Computed values

Q: What does PBEsol give for Zr3NbN4 (Pm-3m) (remark: doubtful: the cell and its end members may not have kept one structure)?
A: The ZrN–NbN mixing energy (Fm-3m endmembers as reference) is 12.80 meV atom⁻¹.